First-principles data

TiO2 (P3121), (10-11) surface, 3.9 Å film by PBEsol → electron affinity 4.76 eV [lab value: TiO2 (phase not stated): electron affinity = 4.1 eV]